Simulation summary

Calculations on SrCuO2 (Cmcm) with r²SCAN+U with independent particles and r²SCAN+U's gap yield an ion-clamped dielectric constant within the independent-particle approximation (IPA) of 5.24, an abs. coeff. (589 nm) of 33.75 per μm and a photovoltaic efficiency limit for an absorber thickness of 50 nm of 17.9 %.

Calculations on PdTl2Se2 (Pbam, No. 55) (temperature: 300) with Boltzmann equation in r²SCAN (remark: without scattering by electrons) yield a r2SCAN BTE lattice thermal conductivity at 300 K, averaged over x, y and z of 0.55 W/m-K, a lowest directional κL at 300 K (r2SCAN, phonon BTE) of 0.31 W/m-K and a lattice thermal conductivity anisotropy ratio κ_max/κ_min at 300 K (BTE, r2SCAN) of 3.21.

With r2SCAN, we obtain for Cu3Pt4Ge (I4/mmm, No. 139) a modulus of elasticity in shear of 63 GPa and a Young's modulus of 171 GPa.

Calculations on NiNa6Si2 (P-3m1, No. 164) with r2SCAN yield a net magnetization of 0.0 Bohr magnetons per atom.

Calculations on Fe8MnWTa6Sb8 (F-43m, No. 216) with r2SCAN yield an E_f of -0.1 eV/atom.

With r²SCAN+rVV10, we obtain for In2Ge3SiS2 (P3m1, No. 156) an E_f of -0.3 eV/atom.

Calculations on Ti2HfZn3N6 (P31m, No. 157) with r²SCANh yield an E_f of -1.1 eV/atom.

Calculations on indium tellurate (P312, No. 149) (temperature: 300) with Boltzmann equation in PET-MAD, on a structure that the potential relaxed and DFT didn't yield an orientationally averaged κph at T = 300 K from the BTE with MLIP force constants of 9.70 W/m-K, a κph at 300 K along the most thermally conductive direction, from the BTE using a machine learning potential (MLP) of 10.11 W/m-K, a Boltzmann-transport lattice thermal conductivity κl along the poorest-conducting direction at 300 K from a machine-learned force field of 8.86 W/m-K, an anisotropy factor κ_lat(max)/κ_lat(min) at T = 300 K from the BTE with MLIP force constants of 1.14, an isotopically pure mean κL at 300 K (MLIP, BTE) of 9.76 W/m-K and a phonon ⟨Γ/ω⟩ at 300 K (MLIP, BTE) of 1.21 %.

With r2SCAN, we obtain for Re2NbTa (Fm-3m, No. 225) an imaginary part of the interband dielectric function averaged over 800–2500 nm of 23.5, a mean absorption cross section per unit volume of a small sphere in water at wavelengths from 700 to 1350 nm of 1.9 μm² per μm³ and a mean absorption cross section per unit volume of a small sphere in water at wavelengths from 400 to 700 nm of 9.4 μm² per μm³.

With r²SCAN+rVV10, from the optical spectrum, we obtain for Mg5Bi4Y15AsSe15 (Pmm2, No. 25) a Drude plasma energy ħω_p of 3.37 eV.

Calculations on Bi5Pd3Te (P3m1, No. 156) with PBEsol yield a net magnetization of 0.0 Bohr magnetons per atom.

With r2SCAN, we obtain for Zn2SeS (R3m, No. 160) a calculated band gap of 2.0 eV.

With HSE06, we obtain for SnGa3LiP4 (P3m1, No. 156) a calculated direct band gap of 2.48 eV.

Calculations on Sr2CsI5 (Cmcm, No. 63) with HSEsol yield an E_f of -1.9 eV/atom.

With HSE06 with spin-orbit coupling where it matters, at 300 K, we obtain for W3Zr3Sb4Te10 (R3m, No. 160) (carriers: electrons) a conduction-band DOS effective mass from HSE06 of 1.47 m₀.

Calculations on ScErSeS2 (Pnma, No. 62) with r2SCAN yield a compression modulus of 72 GPa.

With r2SCAN, we obtain for Ir3RuO8 (Immm, No. 71) a median-to-maximum ratio of the plasma frequencies along the three principal axes of 0.92, a flat-surface solar absorptance of 59 %, a luminous transmittance in daylight (10 nm film) of 75 %, a localised surface plasmon Q factor (−ε1/ε2) for 633 nm light of 0.29, a spectral reflectance at 633 nm of 35 % and a variation of reflectance R with polarisation at 633 nm of 24 points.

Calculations on Pt4Cu2SiB2S10 (P2221, No. 17) (temperature: 300) with Boltzmann equation in PET-MAD, on a structure that the potential relaxed and DFT didn't yield a relative weight of the Wigner coherence term in κ_lat at 300 K (BTE with an ML interatomic potential) of 2.31 %, a MLIP-BTE ratio of four-phonon to total scattering for heat-conducting modes at T = 300 K of 6.4 %, a phonon mean free path at 50% cumulative lattice thermal conductivity at 300 K (BTE, machine-learning potential) of 133.9 nm, a κph(300 K) along a from Boltzmann transport with a machine-learned force field of 15.43 W/m-K, a b-axis lattice thermal conductivity at 300 K (machine-learned interatomic potential, phonon BTE) of 4.83 W/m-K and a lattice thermal conductivity along the c axis at 300 K (BTE, MLIP) of 14.97 W/m-K.

With r²SCAN+rVV10, we obtain for Bi2SnCs5P (Pnma, No. 62) a compression modulus of 15 GPa.

Calculations on Al2ZnMgSb2Te2 (Pmn21, No. 31) with r2SCAN yield an E_f of -0.5 eV/atom.

With r2SCAN, we obtain for MgTm5SrS8 (Immm, No. 71) an E_f of -2.2 eV/atom.

Calculations on Zr7Al2MgN11 (Cm, No. 8) with r2SCAN yield a median-to-maximum ratio of the plasma frequencies along the three principal axes of 0.95, a flat-surface solar absorptance of 60 %, a luminous transmittance in daylight (200 nm film) of 10 %, a localised surface plasmon Q factor (−ε1/ε2) for 555 nm light of 0.00, a spectral reflectance at 555 nm of 11 % and a variation of reflectance R with polarisation at 555 nm of 3 points.

Calculations on InPr4Te3 (Pm-3m, No. 221) with r²SCAN+rVV10 yield a modulus of elasticity in shear of 31 GPa and a Young's modulus of 80 GPa.

With Boltzmann equation in PET-MAD, on a structure that the potential relaxed and DFT didn't, we obtain for ZnAu2GeS4 (P-4) (temperature: 300) an orientationally averaged κph at T = 300 K from the BTE with MLIP force constants of 2.50 W/m-K, a κph at 300 K along the most thermally conductive direction, from the BTE using a machine learning potential (MLP) of 4.05 W/m-K, a Boltzmann-transport lattice thermal conductivity κl along the poorest-conducting direction at 300 K from a machine-learned force field of 1.72 W/m-K, an anisotropy factor κ_lat(max)/κ_lat(min) at T = 300 K from the BTE with MLIP force constants of 2.36, an isotopically pure mean κL at 300 K (MLIP, BTE) of 2.55 W/m-K and a phonon ⟨Γ/ω⟩ at 300 K (MLIP, BTE) of 1.99 %.